a mean-field microkinetic model on RPBE//rev-vdW-DF2 (worse than guessing on published processes) predicts that the thermal ALD process Ni(CH2CHCH2)(C5H5) → Si2H6 for NiSi on NiSi(010) with mixed Ni/Si termination, axes b < a < c (doses: 10 Pa for 2 s then 100 Pa for 10 s, with 5 s purges) (remark: this model missed its lab check; growth from the precursor alone may be false; the precursor already loosens a ligand as it lands; the model has no sink for the precursor's carbon, so any that stays limits growth; saturation is unsure, as dense layers rebuild the surface; self-limited growth, off the film's composition, with solid SiC favoured) has a net growth per cycle (GPC) of Ni at 200 °C of 2.5 atoms/nm², a net growth per cycle (GPC) of Si at 200 °C of 4.7 atoms/nm², a net growth per cycle (GPC) of Ni at 300 °C of 2.9 atoms/nm² and a net growth per cycle (GPC) of Si at 300 °C of 5.8 atoms/nm².